DFT results

B3LYP gives tetragonal Ba₉SrTi₁₀O₃₀ (No. 75) (remark: of the electrons alone, at long wavelengths) a refractive index n of 2.17 and a birefringence Δn of 0.152.